Calculated properties

PtSSe, 2D sheet, two layers, turned 180°, S over Pt by PBE (remark: doubtful) => ionization potential (IP) 4.79 eV
MoSe2, 2D sheet by r2SCAN => ionization potential (IP) 5.50 eV
GeSe, 2D sheet, two layers, turned 180°, Ge over a hollow by LDA (remark: doubtful) => ionization potential (IP) 5.38 eV
Bi2Se2Te, 2D sheet, two layers, parallel, Se over Te by HSE06@PBE => ionization potential (IP) 5.89 eV
ScSbTe3, 2D sheet, two layers, turned 180°, Te over Te by HSE06 (remark: doubtful: the step to a band edge, which was taken from another method's bands, may not hold here) => ionization potential (IP) 3.71 eV
MoS2, sheet, two layers, turned 180°, S over a hollow by PBE => ionization potential (IP) 5.42 eV
ordered In0.5Ga0.5S, 2D sheet, two layers, parallel, S over S by PBE+D3(BJ) (remark: doubtful) => ionization potential (IP) 6.42 eV
SnSSe, 2D sheet by PBEsol+D3 (remark: doubtful) => ionization potential (IP) 6.26 eV
ZrS2, 2D sheet by HSEsol => ionization potential (IP) 6.98 eV
ZrSeTe, 2D sheet by LDA (remark: doubtful) => ionization potential (IP) 5.69 eV
GeBi2Te4, 2D sheet by HSE06@PBE => ionization potential (IP) 5.40 eV
WS2, 2D sheet, two layers, turned 180°, S over a hollow by PBE+D3(BJ) => ionization potential (IP) 5.29 eV